## Ga3AlBSb5 in Imm2
PET-OMAD-S (machine-learned potential) results
θD from elastic constants: 268.3 K

## MoP2 (molybdenum phosphide) in C2/m, #12
HISS results
θD from elastic constants: 663.0 K